Calculated properties

Formula  Symmetry  Functional  Calculated blueshift of the absorption onset from the bandgap [eV]  Direct absorption edge (α = 10 μm⁻¹) [eV]  Direct-transition absorption coefficient α(589 nm) [per μm]  Ideal solar conversion efficiency of a 0.5 micron thick PV cell without phonon-assisted absorption [%]
ISeV  I-4m2, #119  r2SCAN+rVV10 shifted to the HSE06 gap  0.00  1.73  12  32.0
Cl5MoSTl2  I4mm, #107  r2SCAN+U+rVV10 shifted to the HSE06 gap  0.38  2.54  0.00  15.0
AlO6OsSr  P312, #149  r2SCAN shifted to the HSE06 gap  0.07  1.75  8.6  24.8
RhSbAs  P21/c  r2SCAN shifted to the HSE06 gap  0.19  1.21  32  16.3
P2Se7  P-1, #2  r2SCAN+rVV10 shifted to the HSE06 gap  0.14  2.15  8.0  23.2
Br8GeSn2Sr  P2/m, #10  r2SCAN+rVV10 shifted to the HSE06 gap  0.48  3.03  0.00  4.2
MnO4Ta  P2/c, #13  r2SCAN+U shifted to the HSE06 gap  0.02  2.63  0.00  16.4
Au3Cs2O2Rb5  I4/mmm, #139  r2SCAN shifted to the HSE06 gap  0.08  3.89  6.2  29.0
Cs4CuNaO2Se  P4/mmm, #123  r2SCAN+rVV10 shifted to the HSE06 gap  0.92  3.82  0.00  2.6
AgK3S8U3  R-3m, #166  r2SCAN+rVV10 shifted to the HSE06 gap  0.07  2.23  0.00  18.2
CaGaO4Tl  Cmcm, #63  r2SCAN shifted to the HSE06 gap  0.12  3.34  0.00  14.8
CdK2Te4Zn2  C2/m, #12  r2SCAN+rVV10 shifted to the HSE06 gap  0.91  3.20  0.30  10.7